Simulation summary

HISS predicts that the (010) Pb₄SnSe₂Te₃ surface in Imm2 (12.6 Å film) (remark: doubtful: the k-points may have missed a band edge, or a crossing of bands) has an electron affinity (EA) of 3.27 eV.